Nb6 Ti7 (space group R-3m, No. 166) was studied in SevenNet-l3i5 (machine-learned potential), where its volume equals 18.2 Å³/atom.
As4 Hg1 Mg4 Zn1 (space group P3m1, No. 156) (-4.5% uniaxial strain along [0001]) was studied in HSE, where its computed smallest direct gap equals 0.784 eV, its median energy of the optical transitions equals 4.051 eV, its energy relative to the unstrained cell equals 13.01 meV/atom and its uniaxial stress, positive in tension equals -4.348 GPa.
Cu8 Ta1 (space group I4/mmm, No. 139) (on the lattice of TaCo8) was studied in GGA-PBEsol, where its density of states within about 0.2 eV of the Fermi level equals 0.533 states/eV per atom.
Ge1 Si2 Ta1 W2 (space group Amm2, No. 38) (at 20 GPa) was studied in HSE, where its density of states within about 0.2 eV of the Fermi level equals 0.421 states/eV per atom.
Within PBEsol+DMFT, C2 Ga2 Mn1 V3 (space group P-6m2, No. 187) is found to have a largest lasting moment of a d shell in the paramagnet of 1.654 μB and a largest instantaneous moment of a d shell of 2.477 μB.
Within DFT-LDA, C10H5ClSe3 (space group P-1) is found to have a computed smallest direct gap of 0.789 eV.
C20H8S2 (space group P2_1/c, No. 14) (at 4.5 GPa) was studied in SCC-DFTB+LJ (tight binding), where its computed band gap equals 1.98 eV.
Within rVV10, Al1 Cl4 I2 V1 (space group C2/m, No. 12) (on the lattice of VCrCl4I2) is found to have a largest spin moment on one atom of 1.822 μB.
C38H22 (space group P2_1/c, No. 14) (at 2 GPa) was studied in r2SCAN+D3(BJ) (remark: without LO-TO splitting), where its top optical phonon equals 3245 cm-1.
MnZn12 (space group Im-3) was studied in r²SCAN, where its net moment equals 0.27 μB/atom.
Within r²SCAN, Al5 Ir3 Pt2 (space group P4/mmm, No. 123) (+1% biaxial strain in the (001) plane) (remark: doubtful) is found to have an energy relative to the unstrained cell of 1.905 meV/atom.
PbHg2ZnTe4 (space group R3m) was studied in PET-MAD-S 1.6 (machine-learned potential), where its volume equals 28.7 Å³/atom.